Calculations on the Y-Ir-Sn compound YIr4Sn6 [I-42m] with r²SCAN (remark: metallic, and in good metals electrons carry most of the heat) yield a B/G of 2.26, a longitudinal speed of sound of 4.45 km s⁻¹, a S-wave velocity VS of 2.35 km s⁻¹, an average acoustic velocity of 2.62 km s⁻¹, a ΘD of 281 K and a minimum lattice thermal conductivity of 0.66 W/m·K. Calculations on C12H8FeN4S2 [C2/c] with r2SCAN+rVV10 yield a B/G of 2.05, a longitudinal speed of sound of 4.92 km s⁻¹, a S-wave velocity VS of 2.68 km s⁻¹, an average acoustic velocity of 2.99 km s⁻¹, a ΘD of 396 K and a minimum lattice thermal conductivity of 1.1 W/m·K. Calculations on gold indium tin antimonide (Au4In2SnSb) [Fmmm] with r²SCAN (remark: metallic, and in good metals electrons carry most of the heat) yield a B/G of 5.58, a longitudinal speed of sound of 2.93 km s⁻¹, a S-wave velocity VS of 1.12 km s⁻¹, an average acoustic velocity of 1.26 km s⁻¹, a ΘD of 133 K and a minimum lattice thermal conductivity of 0.36 W/m·K. Calculations on calcium gold germanide (Ca6Au5Ge) [Cmmm] with r²SCAN (remark: metallic, and in good metals electrons carry most of the heat) yield a B/G of 2.15, a longitudinal speed of sound of 3.41 km s⁻¹, a S-wave velocity VS of 1.83 km s⁻¹, an average acoustic velocity of 2.04 km s⁻¹, a ΘD of 212 K and a minimum lattice thermal conductivity of 0.48 W/m·K. With r²SCAN, we obtain for the Ti-Nb-Ni-Al compound Ti2NbNi2Al5 [P4/mbm] (remark: metallic, and in good metals electrons carry most of the heat) a B/G of 1.75, a longitudinal speed of sound of 7.19 km s⁻¹, a S-wave velocity VS of 4.09 km s⁻¹, an average acoustic velocity of 4.55 km s⁻¹, a ΘD of 553 K and a minimum lattice thermal conductivity of 1.4 W/m·K. With r²SCAN, we obtain for barium calcium copper fluoride (BaCaCuF6) [Imma] a B/G of 4.09, a longitudinal speed of sound of 4.66 km s⁻¹, a S-wave velocity VS of 2.00 km s⁻¹, an average acoustic velocity of 2.26 km s⁻¹, a ΘD of 275 K and a minimum lattice thermal conductivity of 0.80 W/m·K. Calculations on holmium cobalt carbide (HoCoC) [P42/mmc] with r²SCAN (remark: metallic, and in good metals electrons carry most of the heat) yield a B/G of 2.04, a longitudinal speed of sound of 5.16 km s⁻¹, a S-wave velocity VS of 2.81 km s⁻¹, an average acoustic velocity of 3.13 km s⁻¹, a ΘD of 379 K and a minimum lattice thermal conductivity of 0.99 W/m·K. With r2SCAN+rVV10, we obtain for fluorite-type barium chloride a B/G of 2.57, a longitudinal speed of sound of 3.83 km s⁻¹, a S-wave velocity VS of 1.94 km s⁻¹, an average acoustic velocity of 2.17 km s⁻¹, a ΘD of 203 K and a minimum lattice thermal conductivity of 0.42 W/m·K. Calculations on La3Co2Ga4 [C2/m] with r²SCAN (remark: metallic, and in good metals electrons carry most of the heat) yield a B/G of 1.99, a longitudinal speed of sound of 3.90 km s⁻¹, a S-wave velocity VS of 2.14 km s⁻¹, an average acoustic velocity of 2.38 km s⁻¹, a ΘD of 254 K and a minimum lattice thermal conductivity of 0.58 W/m·K. Calculations on scandium zirconium molybdenum oxide (ScZrMoO6) [P42nm] with r2SCAN+U yield a B/G of 2.23, a longitudinal speed of sound of 8.19 km s⁻¹, a S-wave velocity VS of 4.34 km s⁻¹, an average acoustic velocity of 4.85 km s⁻¹, a ΘD of 630 K and a minimum lattice thermal conductivity of 1.8 W/m·K. With r²SCAN, we obtain for calcium palladium phosphide (Ca5Pd6P6) [Pmma] (remark: metallic, and in good metals electrons carry most of the heat) a B/G of 2.24, a longitudinal speed of sound of 5.41 km s⁻¹, a S-wave velocity VS of 2.86 km s⁻¹, an average acoustic velocity of 3.20 km s⁻¹, a ΘD of 358 K and a minimum lattice thermal conductivity of 0.87 W/m·K. Calculations on the Ba-Mg-Pd-Sn compound BaMgPdSn2 [P4/nmm] with r²SCAN (remark: metallic, and in good metals electrons carry most of the heat) yield a B/G of 1.85, a longitudinal speed of sound of 3.92 km s⁻¹, a S-wave velocity VS of 2.20 km s⁻¹, an average acoustic velocity of 2.44 km s⁻¹, a ΘD of 244 K and a minimum lattice thermal conductivity of 0.52 W/m·K. With r2SCAN+U, we obtain for AsBiCoO5 [P-1] a B/G of 2.18, a longitudinal speed of sound of 4.12 km s⁻¹, a S-wave velocity VS of 2.20 km s⁻¹, an average acoustic velocity of 2.46 km s⁻¹, a ΘD of 308 K and a minimum lattice thermal conductivity of 0.84 W/m·K. With r²SCAN, we obtain for Mg2ZnSi2 [P-1] (remark: metallic, and in good metals electrons carry most of the heat) a B/G of 2.78, a longitudinal speed of sound of 5.64 km s⁻¹, a S-wave velocity VS of 2.78 km s⁻¹, an average acoustic velocity of 3.12 km s⁻¹, a ΘD of 356 K and a minimum lattice thermal conductivity of 0.91 W/m·K. With r²SCAN, we obtain for barium indium oxide (Ba5In5O12) [P-1] (remark: metallic, and in good metals electrons carry most of the heat) a B/G of 2.44, a longitudinal speed of sound of 4.89 km s⁻¹, a S-wave velocity VS of 2.52 km s⁻¹, an average acoustic velocity of 2.82 km s⁻¹, a ΘD of 327 K and a minimum lattice thermal conductivity of 0.84 W/m·K. With r²SCAN, we obtain for Zr3PdC [Cmcm] (remark: metallic, and in good metals electrons carry most of the heat) a B/G of 2.17, a longitudinal speed of sound of 5.72 km s⁻¹, a S-wave velocity VS of 3.06 km s⁻¹, an average acoustic velocity of 3.42 km s⁻¹, a ΘD of 390 K and a minimum lattice thermal conductivity of 0.97 W/m·K.